DFT results

Crystal	Symmetry	Method	Wavelength of the reflectance dip [nm]	dip reflectivity R$_{dip}$ [%]
Ge$_3$InLa$_2$Rh$_4$	#115	DFT (r2SCAN)	490	44